| formula | system | functional | remark | result |
|---|---|---|---|---|
| Si₂H₆ adsorbate on Co/Si-terminated CoSi(100) with a preadsorbed Me-amd density of 3.2 nm⁻² | 1.56 nm² cell, Me-amd: N,N'-dimethylacetamidinate | rev-vdW-DF2 | it may split as it lands; the layer has a lower arrangement that the search missed | minimum adsorbate–surface Si–Co distance 2.26 angstrom; minimum Si-Si bond length between adsorbate and surface 2.49 angstrom; minimum adsorbate–surface H–Co distance 1.51 angstrom; maximum Si-H bond length within the adsorbate 1.78 angstrom; silicon–silicon bond length in the adsorbate 2.56 angstrom |
| SiH3SiHSiH3 adsorbed on Si-terminated CoSi2(111) precovered with 2.7 Me-amd per nm² | 1.49 nm² cell, Me-amd: N,N'-dimethylacetamidinate | rev-vdW-DF2 | the layer has a lower arrangement that the search missed | minimum adsorbate–surface Si–Co distance 2.33 angstrom; minimum Si-Si bond length between adsorbate and surface 2.71 angstrom; maximum Si-H bond length within the adsorbate 1.54 angstrom; length of the longest Si-Si bond within the adsorbed species 2.40 angstrom |